We ran HSE06 on delta-gallium(II) selenide and found that its valence-band N_v*K* at the HSE06 level is 2.3, its HSE06 hole effective mass along the lightest direction is 0.15 m_e, its maximum effective mass of holes over all directions with the HSE06 hybrid functional is 1.46 m_e, its smallest HSE06-calculated vertical energy distance from the hole band to the next band near the VB edge is 0.33 eV, its assured HSE06 complexity factor for holes is 2.3 and its assured HSE06 hole DOS effective mass is 0.66 m_e.